{"compound": "Cd2STe", "space_group": "R3m", "method": "GGA-PBEsol", "elastic stiffness constant C44 [GPa]": 12.50, "Hill-averaged Poisson ratio": 0.361, "speed of sound (longitudinal, polycrystalline) [km/s]": 3.553, "polycrystalline transverse sound velocity [km/s]": 1.659, "elastic Debye temperature θD [K]": 180.4}
{"compound": "stannite Cu₂HgSiTe₄", "method": "LDA", "heat of formation [eV atom⁻¹]": 0.02}
{"compound": "CaIn2SbP", "space_group": "P63mc", "method": "SevenNet-0 (machine-learned potential)", "lowest zone-center optical phonon frequency (negative if imaginary) [1/cm]": 20.90}
{"compound": "ZrGe2O6", "space_group": "C222", "method": "LDA", "D_calc [g/cm3]": 3.227, "mean nearest-neighbor separation [Å]": 1.752, "a-axis length [Å]": 5.409, "lattice parameter b [Å]": 10.18, "lattice parameter c [Å]": 6.215, "mean distance d_avg of the 4 nearest atoms from the Zr site [Å]": 1.934}